Q: What does HSE give for Cs₂ZnSnTe₄ (Cc)?
A: The calculated VBM–CBM gap is 1.32 eV.